HSE06 run on Sn4O5 in I4/m finished: theoretical E_gap = 0.00 eV
PBEsol+D3+SOC run on CaMgSe2 in R3m finished: theoretical E_gap = 2.03 eV
PBEsol+SOC run on Ru₂Ga₃ in I4/mmm, #139 finished: theoretical E_gap = 0.00 eV
WC run on W3NbRh2 in Fmm2 finished: theoretical E_gap = 0.00 eV
B1WC run on TiRhAs in F4̄3m, #216 finished: theoretical E_gap = 1.78 eV
r2SCAN run on LaCuZnGe₂ in I4̄m2, #119 finished: theoretical E_gap = 0.00 eV
r2SCAN run on Ge₅SSe₃Te in R3m, #160, +1% biaxial strain in the (0001) plane, other dimensions held finished: theoretical E_gap = 0.47 eV
r2SCAN run on inverse perovskite Ba₃PbO in Pm3̄m, #221 finished: theoretical E_gap = 0.00 eV
WC run on ordered Sn₀.₅Ge₂.₅N₄ in F4̄3m, #216, -0.8% biaxial strain in the (001) plane finished: theoretical E_gap = 1.80 eV
HSE06 run on K2NiF4-type Ca₂SiO₄ in I4/mmm, #139, +1.6% uniaxial strain along [110] finished: theoretical E_gap = 6.18 eV
HISS+SOC run on BaMgOPo in P6₃mc, #186 finished: theoretical E_gap = 2.05 eV
HSE06 run on ordered In₀.₅Al₀.₅Sb in P4̄m2, #115, -0.8% biaxial strain in the (001) plane finished: theoretical E_gap = 1.18 eV
HSE06 run on ZnGaAsS in R3m, #160 finished: theoretical E_gap = 1.95 eV
PBEsol run on InNbO₄ in Pnc2, #30 finished: theoretical E_gap = 3.30 eV
GW (G0W0 from PBEsol) run on CsYTeSe in R3m, #160 finished: theoretical E_gap = 2.46 eV
PBEsol run on Nb2Al in I4/mmm, on the lattice of Nb2In finished: theoretical E_gap = 0.00 eV [observed: unstrained Nb2Al (phase not stated): band gap = 0 eV (metallic, no gap)]
HSE06 run on NaRb₂TlCl₆ in R3̄, #148 finished: theoretical E_gap = 3.39 eV
LDA run on Ru₂ZnAl₃ in Cmmm, #65, on the lattice of Ru2AuAl3 finished: theoretical E_gap = 0.00 eV
HSE06 run on Sr₂Ga₂O₅ in C2/m, #12 finished: theoretical E_gap = 4.33 eV
r²SCAN+rVV10 run on B8 BaO finished: theoretical E_gap = 2.85 eV [observed: BaO (cubic, Fm-3m): band gap = 3.8 eV (300 K)]
HSEsol run on MgIn₂HfO₆ in R3, #146, -4.5% uniaxial strain along [11-20], other dimensions held finished: theoretical E_gap = 4.35 eV
r²SCAN+rVV10 run on AlSi₂HS in P3m1, #156 finished: theoretical E_gap = 1.37 eV
HSE06 run on ordered Mg₀.₇₅Zn₀.₂₅O in P6̄m2, #187, +1.5% biaxial strain in the (0001) plane finished: theoretical E_gap = 3.89 eV
r²SCAN+rVV10 run on CuNiO₂ in C2/m, #12, +1% biaxial strain in the (001) plane, other dimensions held (remark: doubtful) finished: theoretical E_gap = 0.34 eV [observed: CuNiO2 (phase not stated): band gap = 2.4 eV (sol-gel film, grain size 115 nm)]